Simulation summary

Within optB88-vdW//rev-vdW-DF2, SiCl<sub>4</sub>(a) → SiCl<sub>3</sub>(a) + Cl(a) on the Si-terminated (112) face of the tetragonal polymorph of WSi<sub>2</sub> (remark: not checked against measurements) is found to have a surface reaction energy ΔE, each adsorbate in its own cell of -1.52 eV.
a 3-layer MoSe<sub>2</sub> nanosheet with AbA CaC AbA interlayer registry (bottom-up stacking notation, uppercase anions, clamped-ion calculation with symmetric dual-gate doping and 300 K carriers, vacuum potentials extrapolated to the plane halfway between the outermost atoms and taken as top minus bottom) was studied in r²SCAN+rVV10 (remark: this method missed its lab check), where its Δφ (3×10¹³ electrons/cm²) equals 0.0 mV.
Within LAK ΔSCF on r²SCAN geometries, an O atom (of a hydroxyl; neighbours Zn at 2.03 Å (which has 4 O), Zn at 2.08 Å (4 O), In at 2.28 Å (6 O); H at 0.996 Å; 1.0 Å from the defect) at interstitial H (charge +1; as a hydroxyl; nearest metals Zn at 2.3 Å, Zn at 2.6 Å, In at 2.6 Å, In at 2.6 Å and Ga at 2.8 Å) in amorphous In-Ga-Zn oxide (In:Ga:Zn = 5:1:3) (remark: a learned potential made the glass; without the cell's charged background, about 0.2 eV higher per unit of positive charge) is found to have a core-electron binding energy shift ΔCEBE of O 1s from the O mean in the defect-free film of 1.52 eV.
Within HSE06 on r²SCAN geometries, a Ga atom (bonded to 4 O; to 5 O without the defect; 3.52 Å from the defect) at an O vacancy (charge 0; the missing O was bonded to 2 Ga; nearest metals Ga at 1.3 Å, Ga at 1.6 Å, Ga at 3.0 Å, Ga at 3.5 Å and Ga at 3.7 Å) in glassy Ga<sub>2</sub>O<sub>3</sub> (remark: such values missed their lab check; a learned potential made the glass; includes a lasting rearrangement of the glass) is found to have a ⁷¹Ga quadrupole coupling constant (C_Q) of 16.7 MHz.
Within r²SCAN on HSE06 geometries, the Zr–vacancy complex (Zr<sub>Si</sub>–V<sub>O</sub>) in alpha-quartz SiO<sub>2</sub> (space group P3<sub>2</sub>21) (charge +1, spin 1/2, about C1 symmetry, nucleus: O with 1 Si at 1.63 Å and 1 Zr at 1.89 Å, 4.57 Å from the atom with the most spin) (remark: this charge is never the stable one) is found to have a ¹⁷O NQCC of -2.51 MHz and a spin density integrated over the atom's Voronoi cell of 0.013 electrons.
Within LAK with a full core hole on r²SCAN geometries, an O atom (neighbours Ga at 1.85 Å (which has 4 O), Zn at 1.94 Å (4 O), Ga at 1.95 Å (5 O)) in amorphous InGaZnO4 (defect-free, quenched sample 8, 1 eV broadening, energy scale calibrated to ZnO's measured peak) (remark: not checked against measurements; a learned potential made the glass) is found to have an O K-edge peak absorption cross section (single peak) of 1.14 Mb.
A Zn atom (bonded to 3 O and 1 H; to 4 O without the defect; 1.69 Å from the defect) at interstitial H (charge -1; as H on metal; nearest metals Zn at 1.6 Å, Zn at 1.7 Å, Ga at 2.3 Å, Zn at 2.9 Å and Zn at 3.0 Å) in amorphous In-Ga-Zn oxide (In:Ga:Zn = 1:3:6) was studied in r²SCAN (remark: such values missed their lab check; a learned potential made the glass; usually not the lowest form at this charge; the sign means little, as η is near 1), where its ⁶⁷Zn NMR quadrupolar coupling parameter C_Q equals 18.7 MHz and its η<sub>Q</sub> equals 0.96.
gaseous IO2⁺ (singlet, cation of: iodine dioxide) was studied in ωB97X-D3(BJ), where its harmonic normal-mode frequency no. 1 of 3 counted from the lowest equals 284 cm⁻¹, its harmonic normal-mode frequency no. 2 of 3 counted from the lowest equals 719 cm⁻¹ and its harmonic normal-mode frequency no. 3 of 3 counted from the lowest equals 816 cm⁻¹.
AlH(CH<sub>3</sub>)<sub>2</sub>Br* + TiBr<sub>3</sub>* -> Al(CH<sub>3</sub>)<sub>2</sub>Br* + TiHBr<sub>3</sub>* on γ-TiAl(110) with Al termination was studied in harmonic transition-state theory on rev-vdW-DF2 (remark: this method missed its lab check on barriers; close to its periodic image, so may depend on the cell's size; the barrier may be far too high, as the path may not begin at the reactant's lowest pose; only an estimate, as no saddle converged), where its lg(k<sub>rev</sub>/s⁻¹) at 300 °C, site-normalised, unit coverages equals 5.0.
An H atom (neighbours Zn at 1.75 Å (which has 4 O); nearest O at 2.31 and 2.40 Å) with the most spin in its sphere at interstitial H (charge 0; as H on metal; nearest metals Zn at 1.7 Å, Ga at 2.8 Å, Ga at 2.8 Å, Zn at 3.0 Å and Zn at 3.1 Å) in amorphous In-Ga-Zn oxide (In:Ga:Zn = 1:3:2) was studied in r²SCAN (remark: a learned potential made the glass; the structure isn't a minimum in HSE06; this form is never the stable one in HSE06), where its s-orbital spin population in the atom's PAW sphere equals 0.270 electrons.
The reaction [C4H9S]* + HfCpCl3 → Cl* + [C4H9S]Hf(C5H5)Cl2 (HfCpCl3 = trichloro(cyclopentadienyl)hafnium) at a full inhibitor layer of butanethiol (bound by BuSH → C4H9S* + ½ H2; 5.7 per nm²), less one molecule per cell, on bare Ru(0001) (1.57 nm² cell) was studied in r²SCAN+rVV10 (remark: not checked against measurements), where its overall energy change of reaction from isolated reactants to isolated products equals 0.83 eV.
Within rev-vdW-DF2, Mo(PF<sub>3</sub>)<sub>2</sub>* → Mo(PF<sub>3</sub>)* + PF<sub>3</sub>* on Si-terminated tetragonal MoSi<sub>2</sub>(112) is found to have a TS Mo···P distance (bond cleavage) of 3.56 Å, a TS imaginary mode frequency with a frozen slab (absolute value) of 42 cm⁻¹, a net atomic Bader charges summed over the adsorbate in the transition state of -0.11 e and a zero-point energy correction to the forward activation energy of -0.05 eV.
Within r²SCAN ΔSCF on r²SCAN+rVV10 geometries, an N atom (bonded to N and C, and to Al of the surface) of intact adsorbed benzotriazole on clean (110) surface of NiAl (at a coverage of 1.08/nm²) (remark: not checked against measurements) is found to have a core-level N 1s binding-energy shift (relative to N bonded to N and C in gaseous benzotriazole, after adding the adsorbate-free surface's work function) of -0.83 eV, an initial-state part of the N 1s shift (relative to N bonded to N and C in gaseous benzotriazole, after adding the adsorbate-free surface's work function) of 2.54 eV and a final-state (screening) part of the N 1s shift (relative to N bonded to N and C in gaseous benzotriazole, after adding the adsorbate-free surface's work function) of -3.37 eV.
The reaction N(surface) + 3/2 F2(g) → 3 F(surface) + 1/2 N2(g) on rearranged form of bare β-Si3N4(0001), after replacing 0.7 N per nm² by 3 F each (1.50 nm² cell) was studied in HSE06//r²SCAN+rVV10 (remark: not checked against measurements; a rebuilt layer, which a real surface needn't reach; its edge-sharing tetrahedra may be unusually reactive), where its mean ΔE<sub>rxn</sub> from zero up to this coverage equals -15.58 eV.
The Zn–F complex (Zn<sub>Si</sub>–F<sub>i</sub>) in diamond cubic Si (charge +1, spin 1, about Cs symmetry, nucleus: Si with 4 Si at 2.36 to 2.37 Å, 3.69 Å from the atom with the most spin, mean of 6 alike) was studied in PBEsol on HSE06 geometries (remark: the ground state is unsure; not fully relaxed; sensitive to the k-mesh; the isotropic part lacks core polarization), where its Fermi-contact hyperfine coupling a for silicon-29 equals -2.99 MHz and its anisotropic HF interaction constant b for ²⁹Si (defined by A∥ = a + 2b) equals -1.50 MHz.
The reaction Ru(EtCp)(dmpd) → Ru(EtCp)* + dmpd* (Ru(EtCp)(dmpd) = (2,4-dimethylpentadienyl)(ethylcyclopentadienyl)ruthenium) at a full inhibitor layer of trimethoxy(propyl)silane (bound by Si(nPr)(OMe)3 → SiC5H13O2* + CH3O*; 1.7 per nm²) on bare TiN(100) slab (1.78 nm² slab cell, gas phase at 10 Pa) was studied in transition-state theory on rev-vdW-DF2//r²SCAN+rVV10 (remark: not checked against measurements; a structure isn't fully relaxed; from a constrained structure, not a true saddle; its electronic state is in doubt; the final products' energy is unknown; with estimated vibrations), where its log10 of the net rate per site in s⁻¹ at 150 °C, ignoring competing reactions equals -59.4, its log10 of the net rate per site in s⁻¹ at 250 °C, ignoring competing reactions equals -48.3 and its log10 of the net rate per site in s⁻¹ at 350 °C, ignoring competing reactions equals -40.8.